Computed values

formula  space group  functional  result
KYIn2I6  No. 146  HSE06 hybrid DFT  theoretical largest gap near E_F 3.351 eV; theoretical HOMO-LUMO energy gap ΔE_HL 3.351 eV
MnP-type NiSi  Pnma  DFT-LDA  electronic density of states near the Fermi level (within about 0.2 eV) 0.278 states/eV per atom